Computed values

Ti6RuGa2 (P-62m) by MACE-MPA-0 (machine-learned potential) -> bulk modulus K 117 GPa
SbGa$_{3}$S$_{4}$Te$_{2}$ (Cm) by LMBJ -> computed electronic band gap 1.19 eV
Ba2In (P-62m) by HSE12 (remark: without LO-TO splitting) -> highest phonon wavenumber at q = 0 (without LO–TO splitting) 101 1/cm
Pb5ZnSTe5 (P3m1) by r²SCAN -> effective mass of electrons 0.45 m₀
Zn$_{2}$BeCdS$_{4}$ (I$\bar{4}$2m) by PBEsol -> median energy of optical transitions 6.136 eV, orientationally averaged effective hole mass (harmonic average) 0.494 m₀
Cu$_{5}$FeV$_{2}$ (P$\bar{4}$m2) by LDA -> net magnetization 0.09 μB/atom
C$_{9}$H$_{5}$N (P$\bar{1}$) by SCC-DFTB+LJ (tight binding) -> computed electronic band gap 3.73 eV
Al$_{2}$Ga$_{2}$NAs$_{3}$ (P$\bar{4}$m2), +2.25% biaxial strain in (001), no Poisson relaxation by N12-SX -> computed electronic band gap 1.30 eV
Bi$_{2}$LaIn$_{2}$Ag (P$\bar{3}$m1) by MACE-MPA-0 (machine-learned potential) (remark: without LO-TO splitting) -> highest phonon wavenumber at q = 0 (without LO–TO splitting) 113 1/cm
ordered Pb$_{2}$CdO$_{2}$Br$_{0.5}$Cl$_{1.5}$ (P1), +1.5% biaxial strain in (010), no Poisson relaxation by LDA -> orientationally averaged effective hole mass (harmonic average) 1.404 m₀
HfSrBaS$_{4}$ (Cmmm) by PBEsol -> highest Gamma-point phonon wavenumber of the calculated cell 478.7 1/cm, E − E(I4mm ordering) 0.215 meV per atom
Mg$_{3}$BN$_{3}$ (P4/mmm) by GW (G0W0@r2SCAN) -> computed minimum direct band gap 1.987 eV